Calculated properties

1. orthorhombic Ta2ON2 in Imm2: r2SCAN mass density 11.83 g/cm³, decomposition energy (negative if stable) 65 meV per atom, energy of cohesion 7.45 eV/atom, Fermi-level density of states 0.06 per eV per atom
2. NbTeF2 in P4/mmm: r²SCAN+rVV10 mass density 5.05 g/cm³, decomposition energy (negative if stable) 125 meV per atom, energy of cohesion 4.89 eV/atom, Fermi-level density of states 0.18 per eV per atom
3. monoclinic PtAu2CrO6 in P2/m: r²SCAN+U mass density 10.17 g/cm³, decomposition energy (negative if stable) 33 meV per atom, Fermi-level density of states 0.27 per eV per atom
4. orthorhombic Mg2Si3Te6S2 in Fmm2: r²SCAN+rVV10 mass density 3.61 g/cm³, decomposition energy (negative if stable) 110 meV per atom, energy of cohesion 3.47 eV/atom
5. Co4Sn in R-3m: r2SCAN mass density 9.17 g/cm³, decomposition energy (negative if stable) 149 meV per atom, energy of cohesion 4.28 eV/atom, Fermi-level density of states 0.92 per eV per atom
6. Th6P5 in C2/m, no spin: HSE06 mass density 8.79 g/cm³
7. trigonal Ti7Nb2Mn12AlSn2 in P-3m1: r2SCAN mass density 6.36 g/cm³, energy of cohesion 4.06 eV/atom, Fermi-level density of states 0.641 per eV per atom
8. orthorhombic GdIn3O6 in I212121: r2SCAN mass density 7.21 g/cm³, decomposition energy (negative if stable) 38 meV per atom, energy of cohesion 5.11 eV/atom
9. HoMnPS in P3m1: r²SCAN+rVV10 mass density 5.44 g/cm³, decomposition energy (negative if stable) 68 meV per atom
10. GeSb2Se6 in C2/m: r²SCAN+rVV10 mass density 5.67 g/cm³, decomposition energy (negative if stable) 92 meV per atom, energy of cohesion 3.04 eV/atom, Fermi-level density of states 0.05 per eV per atom
11. Ir3BSb in P1: r²SCAN+rVV10 mass density 15.24 g/cm³, decomposition energy (negative if stable) 102 meV per atom, energy of cohesion 6.52 eV/atom, Fermi-level density of states 0.43 per eV per atom
12. triclinic NdFeTe3 in P-1: r²SCAN+rVV10 mass density 6.97 g/cm³, decomposition energy (negative if stable) 58 meV per atom, Fermi-level density of states 0.27 per eV per atom
13. orthorhombic CaNb6Ga in Cmcm: r2SCAN mass density 6.87 g/cm³, decomposition energy (negative if stable) 39 meV per atom, energy of cohesion 5.55 eV/atom, Fermi-level density of states 1.18 per eV per atom
14. trigonal Ni3TiO5 in P3: r²SCAN+U mass density 5.74 g/cm³, decomposition energy (negative if stable) 49 meV per atom
15. cubic ZnCo3N4 in P-43m: r2SCAN mass density 6.03 g/cm³, decomposition energy (negative if stable) 244 meV per atom, energy of cohesion 4.14 eV/atom, Fermi-level density of states 0.56 per eV per atom
16. orthorhombic GaHfSbO6 in P212121: r²SCAN+rVV10 mass density 7.74 g/cm³, decomposition energy (negative if stable) 29 meV per atom, energy of cohesion 5.80 eV/atom
17. Cu2Pd3Te4 in P-3m1: r²SCAN+rVV10 mass density 8.74 g/cm³, decomposition energy (negative if stable) 30 meV per atom, energy of cohesion 3.77 eV/atom, Fermi-level density of states 0.39 per eV per atom
18. FeIn2Se3S in P1: r²SCAN+rVV10 mass density 5.02 g/cm³, decomposition energy (negative if stable) 45 meV per atom, energy of cohesion 3.65 eV/atom
19. SiO2 in Pbca: r2SCAN mass density 4.14 g/cm³, decomposition energy (negative if stable) 201 meV per atom, energy of cohesion 6.27 eV/atom [lab value: SiO2 (phase not stated): cohesive energy 445.8 kcal/mol (atomization enthalpy of polymeric solid); SiO2 (γ-tridymite (orthorhombic)): density 2.26 g/cm³ (293 K)]
20. In13P11S3 in P3: r²SCAN+rVV10 mass density 4.59 g/cm³, decomposition energy (negative if stable) 26 meV per atom, energy of cohesion 3.47 eV/atom
21. triclinic ReSi18N30H11 in P1: r2SCAN mass density 3.01 g/cm³, decomposition energy (negative if stable) 44 meV per atom, energy of cohesion 5.31 eV/atom
22. orthorhombic AgTiVO5 in Pnma: r2SCAN mass density 4.51 g/cm³, decomposition energy (negative if stable) 24 meV per atom, energy of cohesion 5.69 eV/atom
23. marcasite-type nickel diarsenide: r²SCAN+rVV10 mass density 7.17 g/cm³, energy of cohesion 3.98 eV/atom, Fermi-level density of states 0.384 per eV per atom [lab value: density 7.1 g/cm³ (rammelsbergite, specific gravity)]
24. orthorhombic Ag2ZrGa in Pmm2: r2SCAN mass density 8.52 g/cm³, decomposition energy (negative if stable) 125 meV per atom, energy of cohesion 3.80 eV/atom, Fermi-level density of states 0.49 per eV per atom
25. orthorhombic KNaSiF6 (sodium potassium fluorosilicate) in Pna21: r2SCAN mass density 2.77 g/cm³, energy of cohesion 4.69 eV/atom
26. tetragonal Nb3TcO10 in I4/mmm: r2SCAN mass density 4.60 g/cm³, decomposition energy (negative if stable) 19 meV per atom, energy of cohesion 6.39 eV/atom, Fermi-level density of states 0.06 per eV per atom
27. CuAl2SiTe6 in P21: r²SCAN+rVV10 mass density 4.78 g/cm³, decomposition energy (negative if stable) 35 meV per atom, energy of cohesion 3.43 eV/atom
28. B20 iron monogermanide: r2SCAN mass density 8.10 g/cm³, decomposition energy (negative if stable) 164 meV per atom, energy of cohesion 4.16 eV/atom, Fermi-level density of states 0.30 per eV per atom
29. orthorhombic Ti5Si2O in Pnma: r2SCAN mass density 4.62 g/cm³, decomposition energy (negative if stable) 38 meV per atom, energy of cohesion 5.68 eV/atom, Fermi-level density of states 0.42 per eV per atom
30. Ba3LaCuAs4 in P4/mmm: r2SCAN mass density 5.16 g/cm³, decomposition energy (negative if stable) 252 meV per atom, energy of cohesion 3.86 eV/atom, Fermi-level density of states 0.09 per eV per atom
31. tetragonal MnFeGa2 in I4/mmm: r2SCAN mass density 7.75 g/cm³, decomposition energy (negative if stable) 7 meV per atom, energy of cohesion 3.57 eV/atom, Fermi-level density of states 0.28 per eV per atom
32. triclinic HgC4F6 in P-1: rev-vdW-DF2 mass density 3.74 g/cm³, decomposition energy (negative if stable) 485 meV per atom